ordered Si0.5Sn0.5 in P63mc by PBEsol (remark: doubtful: it includes the strain energy of another functional's geometry) -> total energy with respect to the P-3m1 structure -81.62 meV atom⁻¹